crystal  space group  theory  theoretical band gap E_g [eV]
AsBa₂Cs₂P  P4mm, tetragonal  DFT (PBEsol)  0.92